DFT results

Task: estimate the MACE-MPA-0 (machine-learned potential) result for TiZrMo2Si2 [I4mm, No. 107].
Answer: E_f -0.60 eV atom⁻¹